Calculated properties

crystal & symmetry & method & remark & ΔEf [eV per atom] \\
\hline
manganese iron hafnium silicide (MnFeHfSi2) & I-4m2 & HSE06 hybrid DFT & doubtful: it includes the strain energy of another functional's geometry & -0.3 \\
DySBr & Pmmn & MACE-MPA-0 (machine-learned potential) & doubtful: it includes the strain energy of another functional's geometry & -2.1 \\
magnesium zinc oxide (Mg5Zn2O7) & Immm & TPSS & doubtful: it includes the strain energy of another functional's geometry & -2.4 \\
hafnium zirconium tungsten carbide (HfZrW2C4) & C2/m & PET-MAD-S 1.6 (machine-learned potential) & - & -0.5 \\
In4AlP3Sb2 & I-4m2 & BEEF-vdW & doubtful: it includes the strain energy of another functional's geometry & -0.1 \\
BaBiO3 & P-1 & DFT (PBEsol) & - & -1.9 \\
HfTi5Rh8In2 intermetallic & P2/m & DFT (PBEsol) & - & -0.7 \\
wurtzite-derived Mg2SbN3 & - & r2SCAN+SOC & doubtful: it includes the strain energy of another functional's geometry & -0.5 \\
Sb2Si3S9 & P63/m & LAK & doubtful: it includes the strain energy of another functional's geometry & -0.5 \\
barium scandium lead oxide (Ba6ScPbO2) & Fm-3m & HSE06 hybrid DFT & doubtful: it includes the strain energy of another functional's geometry & -1.0 \\
In7GaSe8 & R3m & r2SCAN+D3(BJ) & - & -0.7 \\
barium indium gallium oxide (Ba2InGaO5) & Cm & HSE06 hybrid DFT & - & -2.2 \\
Pd5Ag3 intermetallic & Fmmm & HSE06 hybrid DFT & doubtful: it includes the strain energy of another functional's geometry & -0.1 \\
CoGa2 & I4/mmm & MACE-MPA-0 (machine-learned potential) & - & -0.2 \\
iridium bismuth selenide (IrBiSe) & P213 & HSE06 hybrid DFT & - & -0.4 \\
CaZrSiGeO7 & P1 & r2SCAN meta-GGA & - & -3.0 \\
Rb2MgCl2Br2 & I4/mmm & HSE06 hybrid DFT & - & -2.0 \\
InGaNAs & Cm & PET-OMAD-S (machine-learned potential) & - & 0.0 \\
Y3AsS2 & P-3m1 & DFT-LDA & doubtful: it includes the strain energy of another functional's geometry & -2.1 \\
PtTeSe4 & P-1 & PET-OMat-S+D3(BJ) (machine-learned potential) & - & -0.2 \\
cesium lithium bromide (CsLiBr2) & Immm & DFT (PBEsol) & - & -1.8 \\
KMnSbI6 & P312 & r2SCAN meta-GGA & - & -1.0 \\
FeCoPt4Ni4 intermetallic & P4mm & DFT (PBEsol) & - & -0.1 \\
francium yttrium lutetium sulfide (Fr3Y2LuS6) & C2/m & DFT (PBEsol) & - & -1.8 \\
MnNi3Sn8 intermetallic & P422 & MACE-MPA-0 (machine-learned potential) & - & -0.1 \\
GeSiO4 & Pc & LAK & doubtful: it includes the strain energy of another functional's geometry & -2.4 \\
yttrium aluminum silicide (Y2Al3Si2) & C2/m & DFT (PBEsol) & - & -0.6 \\
TaCoCuAl intermetallic & P4mm & MACE-MPA-0 (machine-learned potential) & - & -0.3 \\
strontium silver copper oxide (Sr2AgCuO4) & P4/mmm & DFT-LDA & - & -2.1 \\
Ba3Sr5Mg intermetallic & Imm2 & OFR2 & doubtful: it includes the strain energy of another functional's geometry & 0.0 \\
Zn12SbAs7O24 & P1 & HSE06 hybrid DFT & doubtful: it includes the strain energy of another functional's geometry & -1.4 \\
Tl2PtCl5Br & I4mm & DFT (PBEsol) & - & -0.8 \\